Computed values

a bilayer of BiTeCl (Te-Bi-Cl from the bottom) on BiTeCl (Cl-Bi-Te from the bottom) in AcB BaC stacking, sites lettered from the bottom, anions in capitals by rev-vdW-DF2 (remark: not checked against measurements; sensitive to the choice of valence shells) → ΔE relative to AcB CbA stacking 91.49 meV per unit cell, van der Waals gap (distance between facing atomic planes) 4.002 Å